Simulation summary

At the r²SCAN with HSE06's shift level, amorphous Ta70Y17Ti8Si5 oxide (remark: a learned potential made the glass) shows a theoretical optical band gap Eg from the Tauc plot of 4.635 eV and an index of refraction at 633 nm of 2.058. According to r²SCAN with HSE06's shift, amorphous B–Al–O–N (30.1 at.% B, 14.2 at.% Al, 34.6 at.% O and 21.2 at.% N) (remark: a learned potential made the glass) has a theoretical optical band gap Eg from the Tauc plot of 4.914 eV and an index of refraction at 633 nm of 1.722.